{"formula": "monoclinic C₁₆Co₃CrNO₁₄", "sg": "P2₁/m, #11", "case": "at a pressure of 6 GPa", "xc": "HSE06", "calculated electronic band gap [eV]": 2.89}
{"formula": "Al4ZrGeS10", "sg": "Amm2", "xc": "LDA", "calculated electronic band gap [eV]": 0.56}
{"formula": "orthorhombic CdCsLaTe₃", "sg": "Cmcm, #63", "case": "under uniaxial strain of +1.5% in the [100] direction", "xc": "r2SCAN", "calculated electronic band gap [eV]": 2.16}
{"formula": "trigonal S₆SnW₂", "sg": "P3m1, #156", "case": "-1% (0001) biaxial strain", "xc": "HSE06+D3(BJ)", "calculated electronic band gap [eV]": 0.42}